r2SCAN+rVV10 gives O_1 on Cu(110) a distance to the nearest Cu atom (at its lowest site) of 1.99 Å, a height above the clean surface's outermost atom (at its lowest site) of 0.61 Å, a Bader charge (at its lowest site) of -1.09 e and a magnitude of its Hirshfeld spin moment (at its lowest site) of 0.00 μB.